Task: estimate the r²SCAN result for NbVCr4 in F-43m (1/1 superlattice) (remark: doubtful: two programs disagree under PBEsol).
Answer: optical constant n at 589 nm 4.951 and k at 589 nm 4.935

Q: What does r²SCAN give for ordered Cs0.5Rb0.5MgSb in P4mm?
A: The computed VBM–CBM gap is 1.4 eV.

Q: What does HSE06 give for LaZrP2 in R-3m?
A: The electronic density of states near the Fermi level (within about 0.4 eV) is 0.315 states/eV per atom.

Q: What does GGA-PBEsol give for NbMnNi2 in I4/mmm?
A: The cell volume per atom is 12 Å^3/atom.